Calculated properties

Calculations on Nb2V2PdIn [#65] (1 + 1 superlattice) with r2SCAN meta-GGA yield an avg. distance from V to its 14 NNs of 2.950 Å.